First-principles data

| compound | space group | observed | functional | remark | E_form [eV/atom] |
|---|---|---|---|---|---|
| ordered Fe₃Al₀.₅In₀.₅C | Fm3̄m | - | PBEsol | - | -0.12 |
| ZnCdSi2O6 | Cm | - | MACE-MPA-0 (machine-learned potential) | - | -2.08 |
| HfZr₂Si₃N₈ | P1 | - | PBEsol | - | -1.21 |
| ordered WSe₁.₅Te₀.₅ | Pmn2₁ | - | PET-OMAD-S (machine-learned potential) | doubtful: it includes the strain energy of another functional's geometry | -0.44 |
| InSc2AlO6 | Cm | - | LAK | doubtful: it includes the strain energy of another functional's geometry | -3.17 |
| LiAlSiGeO6 | C2 | - | PBEsol+D3 | doubtful: it includes the strain energy of another functional's geometry | -2.51 |
| ordered InAl₀.₅Ga₀.₅O₃ | Cm | - | PBEsol | - | -1.99 |
| ordered In₀.₈₇₅Al₀.₁₂₅N | P4̄2m | - | PBEsol | doubtful: it includes the strain energy of another functional's geometry | -0.20 |
| Ta₂O₅ | Cmmm | Ta2O5 (phase not stated): formation enthalpy -489 kcal/mol, or -3.029 eV/atom (298 K) | PBEsol | doubtful: it includes the strain energy of another functional's geometry | -2.98 |
| TaSnS2Se2 | P2/m | - | PBE+D3(BJ) | - | -0.67 |
| SrPt3O4 | Pm-3n | - | PBE | - | -1.03 |
| AlGaCO | Pm | - | MACE-MPA-0 (machine-learned potential) | doubtful: it includes the strain energy of another functional's geometry | -0.88 |